We ran r2SCAN-D4//ωB97X-D3(BJ) on the gas-phase dissociative electron attachment e⁻ + FeCp(SiH3)(CO) → FeCp(CO) + SiH3⁻ (remark: not checked against measurements) and found that its 0 K thermochemical threshold energy is 0.84 eV.